At the PBEsol+SOC level, S substituting for Cl (site 2 of 3) in YBiCl6 (C2) (1 in 24) shows a total spin moment per cell of 1.002 μ_B, a largest local magnetic moment (spin contribution) of 0.505 μ_B and a magnitude of the largest atomic orbital magnetic moment of 0.007 μ_B.
At the MACE-MPA-0 (machine-learned potential) level, Ba1 In1 Pd1 Sn2 (#107) shows a modulus of rigidity (Hill average) of 19.73 GPa, a Hill Young's modulus EH of 51.94 GPa, an elastic tensor component C11 of 72.87 GPa, an elastic tensor component C12 of 28.44 GPa, an elastic tensor component C13 of 38.11 GPa and an elastic tensor component C33 of 68.57 GPa.
At the vdW-DF-cx level, the (001) surface of SiGe (Pmma) (16.6 Å film, hydrogen-capped) shows an IP of 4.5 eV.
At the r2SCAN level, As2 In3 P1 (#36) shows an electron band mass of 0.03 m0.
According to HISS, a (100) slab of B3 N2 P1 (#119) (6.9 Å film) (remark: doubtful: it includes the strain energy of another functional's geometry) has a γ_surf of 1.4 J/m2.
At the r2SCAN level, VPt5Ni6 (Immm) shows a DOS near EF (about ±0.4 eV) of 1.280 states/eV per atom.
According to rVV10, V substituting for Hf in HfZr2SnSe8 (P-3m1) (1 in 4) has a ΔE_sub of 2.5 eV.
At the r2SCAN level, Mo3 Pd1 Se8 (#148) shows a DOS near EF (about ±0.4 eV) of 0.299 states/eV per atom, a spin polarisation near the Fermi level of -45.91 %, a largest local magnetic moment (spin contribution) of 1.630 μ_B and a mixing enthalpy with respect to Pa-3 PdSe2 and Pa-3 MoSe2 of -5.829 meV/atom.
According to HSE12s, Mo6 Nb1 W3 (#11) has a DOS near EF (about ±0.4 eV) of 0.384 states/eV per atom.
At the MS-PBEl level, a neutral aluminum-on-gold antisite in Al1 Au2 Zr3 (#141) (48-atom cell, from the pure elements) (remark: doubtful: it includes the strain energy of another functional's geometry) shows a formation enthalpy of 0.2 eV.
At the HSE06 level, a sheet of NiNb2S6 (C2/m) (1 layer) shows a theoretical bandgap energy of 0.0 eV.
According to r2SCAN, Al1 O4 W1 (#65) has a lattice parameter a of 6.342 angstrom, a lattice constant b of 6.644 angstrom and a lattice parameter c of 2.830 angstrom.
According to HSE06, a neutral copper-site vacancy (6-fold site) in Cu4 Sc3 Sn2 (#157) (27-atom cell) has a DOS near EF (about ±0.4 eV) of 0.466 states/eV per atom.
At the LDA level, magnesium-site lithium (13-fold site) in Ag4 Mg6 Y1 (#187) (1 in 18) (remark: doubtful: it includes the strain energy of another functional's geometry) shows a ΔE_sub of 0.1 eV.
According to HSE06, tin-site antimony (site 2 of 4) in ordered Sn0.4Si0.1Ge0.5 (#8) (1 in 12) has a DOS near EF (about ±0.4 eV) of 0.156 states/eV per atom.
According to PBEsol, ordered BaS0.25Se0.75 (#166) has a bulk elastic modulus of 42 GPa.
At the rVV10 level, hafnium-site bismuth in ordered Hf0.5Ti0.5Te2 (#10) (1 in 4) shows a DOS near EF (about ±0.4 eV) of 0.381 states/eV per atom.
According to HLE17, the (10-10) surface of In2AlAs3 (P63mc) (7.3 Å film) has an IP of 6.1 eV.
According to PBEsol, Cd2 Mg1 S1 Se2 (#44) has a lowest ω_opt(Γ) (< 0 if imaginary) of 43.46 cm⁻¹.
According to HISS, a (010) slab of Bi1 In1 S2 (#12) (5.6 Å film) has a theoretical bandgap energy of 1.3 eV.
At the LDA level, Zr3IrCoNiAl3 (P3) shows a DOS near EF (about ±0.4 eV) of 0.562 states/eV per atom.
At the PBEsol level, Al4 Co1 Ir5 (#123) shows a bulk elastic modulus of 253 GPa.
According to MACE-MPA-0 (machine-learned potential), the (001) surface of LaNiCu2 (P-1) (18.0 Å film) has a γ_surf of 0.8 J/m2.
According to HSE06, Pb4 S4 Se1 Sn1 (#44) has a mean atomic volume of 27 Å³/atom.
According to SOGGA, a neutral iodine-site vacancy in Br4 I2 K2 Te1 (#12) (36-atom cell) has a total spin moment per cell of 0.998 μ_B and a largest local magnetic moment (spin contribution) of 0.295 μ_B.
At the r2SCAN level, Al1 As4 Bi1 In4 (#8) shows a theoretical bandgap energy of 0.0 eV.
According to r2SCAN+SOC, the (100) surface of Ta3Pd (Cmmm) (8.6 Å film) has a work function Φ of 4.0 eV.
According to SevenNet-0 (machine-learned potential), copper-site rhenium in Cu3Au-type PtCu3 (1 in 24) has a ΔE_sub of 1.0 eV.
According to r2SCAN+rVV10, a (110) slab of La2 Rh1 Sn4 (#38) (6.5 Å film) has a work function Φ of 3.8 eV.
At the PBEsol level, germanium-site arsenic in Ge1 Ni5 Sn1 (#123) (1 in 4) shows a ΔE_sub of -0.2 eV.
According to r2SCAN, arsenic-site tellurium in chalcopyrite cadmium germanium arsenide (1 in 16) has a lattice parameter a of 6.025 angstrom, a lattice parameter c of 11.42 angstrom, a mean distance between the dopant and its 4 nearest neighbours of 2.791 angstrom and a volume change per atom of 2.598 %.
According to HSE03, a (100) slab of As1 Cs1 K2 O4 (#121) (12.7 Å film) has an IP of 5.9 eV.